DFT results

crystal & space group & theory & result \\
\hline
Cr2(PO4)Br & P21/c & r2SCAN+U & hole mass (along b) 31 m_e \\
Rb2SiSeS2 & #12 & r2SCAN+rVV10 & hole mass (along b) 1.2 m_e; hole mass (at 11° from the normal to the ab plane) 1.7 m_e; hole mass (at 11° from a) 4.3 m_e \\
tetralithium silicate & #63 & r²SCAN & hole mass (along c) 2.3 m_e; hole mass (along a) 7.3 m_e; hole mass (along b) 11 m_e \\
Zn2Sn2As3P & #5 & r2SCAN+rVV10 & hole mass (at 19° from a) 0.23 m_e; hole mass (along b) 0.36 m_e; hole mass (at 19° from the normal to the ab plane) 0.80 m_e \\
CaY2Se2S2 & #10 & r2SCAN+rVV10 & hole mass (at 12° from [10−1]) 0.70 m_e; hole mass (along b) 1.5 m_e; hole mass (at 13° from [101]) 1.5 m_e \\
Mg2V3O8 & C2/m & r2SCAN+U & hole mass (along b) 2.1 m_e; hole mass (normal to the ab plane) 7.5 m_e; hole mass (along a) 10 m_e \\
BaGaBi & #156 & r2SCAN+rVV10 & hole mass (in the ab plane) 0.24 m_e; hole mass (along c) 0.49 m_e \\
KSeF6 & #166 & r²SCAN & hole mass (in the ab plane) 24 m_e \\
silver titanyl phosphate & #33 & r²SCAN & hole mass (along b) 5.1 m_e; hole mass (along a) 6.4 m_e \\
zinc thioindate & #121 & r²SCAN & hole mass (in the ab plane) 1.0 m_e; hole mass (along c) 1.1 m_e \\
K2YPuO4 & P2/m & r²SCAN & hole mass (along b) 47 m_e; hole mass (at 15° from [10−1]) 48 m_e \\
C14H24N2O16S2 & #2 & r2SCAN+rVV10 & hole mass (at 7° from the normal to the bc plane) 8.1 m_e; hole mass (at 17° from the normal to the ac plane) 36 m_e \\
SrCaMn2O6 & #26 & r2SCAN+U & hole mass (along b) 2.7 m_e; hole mass (along c) 2.9 m_e; hole mass (along a) 3.1 m_e \\
DyYS2Br2 & Pmm2 & r2SCAN+rVV10 & hole mass (along b) 0.24 m_e; hole mass (along a) 1.0 m_e; hole mass (along c) 18 m_e \\
Pr2(I2O6)(IO3)4 & #14 & r²SCAN & hole mass (at 18° from [10−1]) 3.8 m_e; hole mass (at 19° from [101]) 7.9 m_e; hole mass (along b) 8.0 m_e \\
Hg3MnO2F6 & #164 & r2SCAN+U+rVV10 & hole mass (in the ab plane) 1.7 m_e; hole mass (along c) 18 m_e \\